r²SCAN predicts that C-site Ag in 4H-silicon carbide (Wyckoff 2b site, 4-fold coordinated by Si, mean neighbour distance 1.88 Å) (remark: this charge state isn't settled) has a nearest-neighbor Ag-Si distance (charge state -1) of 2.28 Å and an off-center distance of the Ag dopant, charge state -1 of 0.34 Å.